Computed values

hybrid DFT (HSE06) predicts that near-interfacial Al-site In in a heterostructure of amorphous Al$_{2}$O$_{3}$ on bixbyite-phase In$_{2}$O$_{3}$(001) (at a depth of 1.7 Å in amorphous Al$_{2}$O$_{3}$ from interface 1, 4-fold coordinated by O) (remark: one site in one model; shallow levels aren't counted) has a stable defect charge q over the entire band gap of bixbyite-type In$_{2}$O$_{3}$ of 0.00 e.